First-principles data

- Ga5InAs6 (Pmm2): DFT-PBEsol formation enthalpy -0.29 eV per atom
- InAlO3 (R32): DFT (LDA) (remark: doubtful) harmonic mean of the directional hole effective masses 1.709 m0